First-principles data

r²SCAN gives Fr2NaRh3F12 (R-3m) an electron density-of-states effective mass of 13 m_0, a 300 K effective density of conduction-band states NC of 1.1e+21 cm⁻³, an E_CB2 − E_CB1 of 0.00 eV, a hole effective mass mh* of 8.4 m_0, a mdh* of 24 m_0 and a NV (300 K) of 2.9e+21 cm⁻³.

r²SCAN gives LiCu(SO₄)(OH) (P2₁/m, #11) an electron density-of-states effective mass of 17 m_0, a 300 K effective density of conduction-band states NC of 1.8e+21 cm⁻³, a CB1–CB2 separation within the CBM spin channel of 0.00 eV, an energy distance to the bottom of the conduction band of opposite spin of 3.32 eV, a hole effective mass mh* of 5.7 m_0 and a mdh* of 8.8 m_0.

r²SCAN+rVV10 predicts that NaTl₂InCl₆ (I4/m, #87) has an electron density-of-states effective mass of 0.76 m_0, a 300 K effective density of conduction-band states NC of 1.7e+19 cm⁻³, an E_CB2 − E_CB1 of 2.28 eV, a hole effective mass mh* of 4.2 m_0, a mdh* of 8.0 m_0 and a NV (300 K) of 5.6e+20 cm⁻³.

r²SCAN gives Ba₄Ti₃O₁₀ (Fmm2, #42) an electron density-of-states effective mass of 3.0 m_0, a 300 K effective density of conduction-band states NC of 1.3e+20 cm⁻³, an E_CB2 − E_CB1 of 0.00 eV, a hole effective mass mh* of 4.7 m_0, a mdh* of 11 m_0 and a NV (300 K) of 8.9e+20 cm⁻³.

r²SCAN gives Rb2CrO4 (Pnma) an electron density-of-states effective mass of 8.5 m_0, a 300 K effective density of conduction-band states NC of 6.2e+20 cm⁻³, an E_CB2 − E_CB1 of 0.00 eV, a hole effective mass mh* of 11 m_0, a mdh* of 9.3 m_0 and a NV (300 K) of 7.2e+20 cm⁻³.

r²SCAN predicts that NaPdAuO₄ (Imma, #74) has an electron density-of-states effective mass of 15 m_0, a 300 K effective density of conduction-band states NC of 1.5e+21 cm⁻³, an E_CB2 − E_CB1 of 0.19 eV, a hole effective mass mh* of 2.6 m_0, a mdh* of 6.6 m_0 and a NV (300 K) of 4.3e+20 cm⁻³.

r²SCAN+rVV10 predicts that KAg2RhCl6 (R-3) has an electron density-of-states effective mass of 15 m_0, a 300 K effective density of conduction-band states NC of 1.5e+21 cm⁻³, an E_CB2 − E_CB1 of 0.00 eV, a hole effective mass mh* of 4.2 m_0, a mdh* of 12 m_0 and a NV (300 K) of 1.1e+21 cm⁻³.

r²SCAN+rVV10 predicts that K₃Tl₃CaBr₈ (R3̄m, #166) has an electron density-of-states effective mass of 0.52 m_0, a 300 K effective density of conduction-band states NC of 9.3e+18 cm⁻³, an E_CB2 − E_CB1 of 0.47 eV, a hole effective mass mh* of 1.2 m_0, a mdh* of 1.3 m_0 and a NV (300 K) of 3.8e+19 cm⁻³.

r²SCAN gives Rb₂NaInH₆ (Fm3̄m, #225) an electron density-of-states effective mass of 0.36 m_0, a 300 K effective density of conduction-band states NC of 5.4e+18 cm⁻³, an E_CB2 − E_CB1 of 3.93 eV, a hole effective mass mh* of 0.89 m_0, a mdh* of 2.0 m_0 and a NV (300 K) of 6.9e+19 cm⁻³.

r²SCAN+rVV10 predicts that NaAg₂InBr₆ (R3, #146) has an electron density-of-states effective mass of 0.34 m_0, a 300 K effective density of conduction-band states NC of 5.1e+18 cm⁻³, an E_CB2 − E_CB1 of 1.85 eV, a hole effective mass mh* of 2.3 m_0, a mdh* of 7.0 m_0 and a NV (300 K) of 4.7e+20 cm⁻³.

r²SCAN+U predicts that Li4CoSnO6 (C2) has an electron density-of-states effective mass of 8.8 m_0, a 300 K effective density of conduction-band states NC of 6.5e+20 cm⁻³, a CB1–CB2 separation within the CBM spin channel of 0.06 eV, a hole effective mass mh* of 4.6 m_0, a mdh* of 5.2 m_0 and a NV (300 K) of 2.9e+20 cm⁻³.

r²SCAN predicts that BiTa7O19 (P6322) has an electron density-of-states effective mass of 6.3 m_0, a 300 K effective density of conduction-band states NC of 3.9e+20 cm⁻³, an E_CB2 − E_CB1 of 0.00 eV, a hole effective mass mh* of 2.6 m_0, a mdh* of 5.4 m_0 and a NV (300 K) of 3.2e+20 cm⁻³.

r²SCAN+U+rVV10 predicts that Rb₂AgVBr₆ (C2/m, #12) has an electron density-of-states effective mass of 6.9 m_0, a 300 K effective density of conduction-band states NC of 4.5e+20 cm⁻³, a CB1–CB2 separation within the CBM spin channel of 1.16 eV, a hole effective mass mh* of 4.9 m_0, a mdh* of 8.7 m_0 and a NV (300 K) of 6.4e+20 cm⁻³.

r²SCAN gives Li2Ba3Si2 (Pbcm) an electron density-of-states effective mass of 0.87 m_0, a 300 K effective density of conduction-band states NC of 2.1e+19 cm⁻³, an E_CB2 − E_CB1 of 0.20 eV, a hole effective mass mh* of 0.99 m_0, a mdh* of 1.1 m_0 and a NV (300 K) of 2.9e+19 cm⁻³.

r²SCAN gives In₂AlF₉ (P321, #150) an electron density-of-states effective mass of 0.53 m_0, a 300 K effective density of conduction-band states NC of 9.6e+18 cm⁻³, an E_CB2 − E_CB1 of 3.14 eV, a hole effective mass mh* of 4.5 m_0, a mdh* of 13 m_0 and a NV (300 K) of 1.2e+21 cm⁻³.

r²SCAN+rVV10 predicts that K2BaCdBiSb (Pmc21) has an electron density-of-states effective mass of 0.083 m_0, a 300 K effective density of conduction-band states NC of 6e+17 cm⁻³, an E_CB2 − E_CB1 of 0.92 eV, a hole effective mass mh* of 0.68 m_0, a mdh* of 1.7 m_0 and a NV (300 K) of 5.3e+19 cm⁻³.

r²SCAN predicts that ThH2S (Pmmn) has an electron density-of-states effective mass of 1.0 m_0, a 300 K effective density of conduction-band states NC of 2.7e+19 cm⁻³, an E_CB2 − E_CB1 of 0.20 eV, a hole effective mass mh* of 0.64 m_0, a mdh* of 1.2 m_0 and a NV (300 K) of 3.5e+19 cm⁻³.

r²SCAN gives Ra3Ti2O7 (I4/mmm) an electron density-of-states effective mass of 1.8 m_0, a 300 K effective density of conduction-band states NC of 6.2e+19 cm⁻³, an E_CB2 − E_CB1 of 0.03 eV, a hole effective mass mh* of 2.4 m_0, a mdh* of 7.5 m_0 and a NV (300 K) of 5.1e+20 cm⁻³.

r²SCAN+U predicts that BaCrF₅ (P2₁2₁2₁, #19) has an electron density-of-states effective mass of 24 m_0, a 300 K effective density of conduction-band states NC of 3e+21 cm⁻³, a CB1–CB2 separation within the CBM spin channel of 0.00 eV, a hole effective mass mh* of 40 m_0, a mdh* of 29 m_0 and a NV (300 K) of 3.8e+21 cm⁻³.

r²SCAN+rVV10 gives PdN₂F₃ (C2/m, #12) an electron density-of-states effective mass of 5.7 m_0, a 300 K effective density of conduction-band states NC of 3.4e+20 cm⁻³, a CB1–CB2 separation within the CBM spin channel of 0.30 eV, a hole effective mass mh* of 0.82 m_0, a mdh* of 6.4 m_0 and a NV (300 K) of 4e+20 cm⁻³.

r²SCAN gives Ga2AsS4 (P4/nnc) an electron density-of-states effective mass of 9.3 m_0, a 300 K effective density of conduction-band states NC of 7.1e+20 cm⁻³, an E_CB2 − E_CB1 of 0.00 eV, a hole effective mass mh* of 2.5 m_0, a mdh* of 4.1 m_0 and a NV (300 K) of 2.1e+20 cm⁻³.

r²SCAN+rVV10 gives Rb2Sc2UTe6 (C2/m) an electron density-of-states effective mass of 7.6 m_0, a 300 K effective density of conduction-band states NC of 5.3e+20 cm⁻³, a CB1–CB2 separation within the CBM spin channel of 0.05 eV, a hole effective mass mh* of 0.77 m_0, a mdh* of 1.2 m_0 and a NV (300 K) of 3.5e+19 cm⁻³.

r²SCAN predicts that NaPu(PO₄)₂ (C2/m, #12) has an electron density-of-states effective mass of 17 m_0, a 300 K effective density of conduction-band states NC of 1.7e+21 cm⁻³, a CB1–CB2 separation within the CBM spin channel of 0.20 eV, an energy distance to the bottom of the conduction band of opposite spin of 0.61 eV, a hole effective mass mh* of 3.4 m_0 and a mdh* of 3.3 m_0.

r²SCAN gives PoO(SeO3) (Ima2) an electron density-of-states effective mass of 1.4 m_0, a 300 K effective density of conduction-band states NC of 4.1e+19 cm⁻³, an E_CB2 − E_CB1 of 0.23 eV, a hole effective mass mh* of 1.9 m_0, a mdh* of 5.4 m_0 and a NV (300 K) of 3.2e+20 cm⁻³.

r²SCAN gives Na₄Au₂SbAs (Amm2, #38) an electron density-of-states effective mass of 0.45 m_0, a 300 K effective density of conduction-band states NC of 7.5e+18 cm⁻³, an E_CB2 − E_CB1 of 0.26 eV, a hole effective mass mh* of 0.32 m_0, a mdh* of 1.7 m_0 and a NV (300 K) of 5.6e+19 cm⁻³.

r²SCAN+U predicts that Mn2P3O10 (P-1) has an electron density-of-states effective mass of 6.0 m_0, a 300 K effective density of conduction-band states NC of 3.7e+20 cm⁻³, a CB1–CB2 separation within the CBM spin channel of 0.06 eV, an energy distance to the bottom of the conduction band of opposite spin of 2.29 eV, a hole effective mass mh* of 7.0 m_0 and a mdh* of 5.1 m_0.

r²SCAN gives NaHg₂IO₆ (R3̄, #148) an electron density-of-states effective mass of 0.31 m_0, a 300 K effective density of conduction-band states NC of 4.3e+18 cm⁻³, an E_CB2 − E_CB1 of 2.31 eV, a hole effective mass mh* of 2.5 m_0, a mdh* of 3.9 m_0 and a NV (300 K) of 2e+20 cm⁻³.

r²SCAN+U predicts that tetragonal Ruddlesden–Popper Ca₃Mn₂O₇ has an electron density-of-states effective mass of 1.6 m_0, a 300 K effective density of conduction-band states NC of 5.2e+19 cm⁻³, a CB1–CB2 separation within the CBM spin channel of 0.00 eV, a hole effective mass mh* of 1.7 m_0, a mdh* of 2.9 m_0 and a NV (300 K) of 1.3e+20 cm⁻³.

r²SCAN predicts that BaCaPa₂O₇ (I4̄m2, #119) has an electron density-of-states effective mass of 20 m_0, a 300 K effective density of conduction-band states NC of 2.2e+21 cm⁻³, an E_CB2 − E_CB1 of 0.00 eV, a hole effective mass mh* of 1.6 m_0, a mdh* of 5.2 m_0 and a NV (300 K) of 3e+20 cm⁻³.

r²SCAN+rVV10 predicts that NaCaPuCl₆ (P3̄1c, #163) has an electron density-of-states effective mass of 24 m_0, a 300 K effective density of conduction-band states NC of 3e+21 cm⁻³, a CB1–CB2 separation within the CBM spin channel of 0.00 eV, an energy distance to the bottom of the conduction band of opposite spin of 1.64 eV, a mdh* of 26 m_0 and a NV (300 K) of 3.3e+21 cm⁻³.

r²SCAN gives Cs₂RbMgH₅ (Immm, #71) an electron density-of-states effective mass of 0.59 m_0, a 300 K effective density of conduction-band states NC of 1.1e+19 cm⁻³, an E_CB2 − E_CB1 of 1.11 eV, a hole effective mass mh* of 1.4 m_0, a mdh* of 2.0 m_0 and a NV (300 K) of 7e+19 cm⁻³.

r²SCAN+U+rVV10 predicts that CsKFe₂I₈ (C2/m, #12) has an electron density-of-states effective mass of 6.0 m_0, a 300 K effective density of conduction-band states NC of 3.7e+20 cm⁻³, a CB1–CB2 separation within the CBM spin channel of 0.00 eV, a hole effective mass mh* of 1.3 m_0, a mdh* of 2.7 m_0 and a NV (300 K) of 1.1e+20 cm⁻³.